First-principles data

1. Sc₂WRe₃ (space group No. 194): DFT-r2SCAN rigidity modulus 77 GPa, E-modulus 207 GPa
2. MgGa₂SiAs₄ (space group No. 121): r²SCAN+rVV10 density 4.46 g/cm^3, energy relative to competing phases 15 meV/atom, crystal binding energy relative to isolated atoms 3.53 eV per atom